1. Ta4Cr (I4/m): r²SCAN quadrupole coupling size (Cr) 3.69 MHz, highest NQR line (Cr) 1.84 MHz
2. LiBaLaSe3 (Cmcm): r2SCAN+rVV10 field gradient Vzz (Li) -0.046 ×10²¹ V/m², field gradient's asymmetry (Li) 0.27, quadrupole coupling size (Li) 0.044 MHz, highest NQR line (Li) 0.023 MHz, field gradient Vzz (Ba) -3.71 ×10²¹ V/m², field gradient's asymmetry (Ba) 0.51
3. Ba2Ag3In4Sn (P-4m2): r²SCAN mean Bader basin volume (Ba) 28.7 Å³, mean Bader basin volume (Ag) 26.5 Å³, mean Bader basin volume (In) 27.1 Å³, mean Bader basin volume (Sn) 30.9 Å³
4. CaMg (Pm-3m): r²SCAN nearest neighbours (Ca–Mg) 3.44 Å